Calculated properties

Re$_3$Ir$_5$ [Pmm2, no. 25] was studied in GGA-PBE, where its average DOS within approximately ±0.2 eV of the Fermi level equals 0.706 states/eV per atom.